First-principles data

Compound	Symmetry	Case	Functional	Remark	Result
cubic Li-Cu-Sn compound Li$_{2}$CuSn	No. 216	-	PET-MAD-S 1.6 (machine-learned potential)	-	lowest zone-centre optic mode frequency (negative when imaginary) 144.6 cm^-1
rhombohedral Ti-W compound Ti$_{2}$W$_{5}$	No. 166	-	DFT-r2SCAN	-	lowest zone-centre optic mode frequency (negative when imaginary) 128.8 cm^-1
triclinic Cs$_{3}$KH$_{4}$O$_{4}$	No. 1	-	DFT-r2SCAN	-	CBM effective mass 0.40 m0
rhombohedral barium carbonate	No. 160	-1% biaxial strain in the (0001) plane	DFT-HSE06	-	theoretical direct band gap 6.404 eV; strain energy E$_{s}$ 1.118 meV atom⁻¹; ⟨σ$_{∥}$⟩ (tension positive) -1.065 GPa
rhombohedral InAl$_{3}$PSb$_{3}$	No. 160	-	DFT-HSE06	-	theoretical VBM–CBM gap 0.97 eV
tetragonal cesium rubidium thallium chloride CsRb$_{2}$TlCl$_{4}$	No. 139	-	DFT-PBEsol	-	m$_{h}$* (harmonic average over directions) 0.672 m0; G$_{VRH}$ 7.74 GPa; Hill-averaged Young's modulus 20.23 GPa; C$_{11}$ 39.64 GPa; C$_{12}$ 5.85 GPa; C$_{13}$ 6.28 GPa
cubic Fe-Co-Pb compound FeCo$_{2}$Pb	No. 225	-	r2SCAN+rVV10	-	net magnetic moment μ 1.50 μB/atom
monoclinic AgIn$_{2}$S$_{3}$I	No. 8	-	MACE-MPA-0+D3(BJ) (machine-learned potential)	-	average volume per atom 27.6 Å³/atom
cubic cesium sodium arsenide CsNa$_{2}$As	No. 225	-	SCAN+rVV10	-	E$_{form}$ -0.40 eV per atom
tetragonal Al$_{3}$PSb$_{2}$	No. 119	-3% biaxial strain in the (001) plane	DFT-HSE06	-	theoretical direct band gap 1.408 eV
hexagonal tin silicide SnSi$_{3}$	No. 187	-	r2SCAN+rVV10	-	average volume per atom 23.3 Å³/atom
BVO4	I41/amd	-	DFT-PBEsol	-	bulk modulus B$_{0}$ 274 GPa
tetragonal Sr$_{2}$IBr$_{3}$	No. 115	-	AM05	-	m$_{h}$* (harmonic average over directions) 0.800 m0
hexagonal SiGe	No. 187	+0.5% biaxial strain in the (0001) plane	PBEsol on HSE06 bands + spin-orbit coupling	doubtful	direction-averaged μ$_{e}$ at 300 K 209.2 cm2/V·s; average electron mobility in the strained plane at 300 K 239.7 cm2/V·s; out-of-plane component of the electron mobility μ$_{n}$ under in-plane strain (300 K) 148.2 cm2/V·s; μ$_{p}$ at 300 K (isotropic average) 4094 cm2/V·s; 300 K average hole mobility in the plane of the applied strain 5188 cm2/V·s
monoclinic V$_{3}$S$_{2}$Se$_{3}$Te	No. 8	-	r2SCAN+D3(BJ)	-	ρ$_{calc}$ 5.286 g/cc; mean NN distance 2.434 Å; lattice parameter a 17.20 Å; unit-cell edge length b 3.318 Å; length of lattice vector c 6.668 Å; angle β between the conventional lattice vectors a and c 106.3 deg
LiLuZn	P-62m	-	DFT-PBEsol	-	electronic DOS in a window of about ±0.2 eV centered on the Fermi energy 0.816 states/eV per atom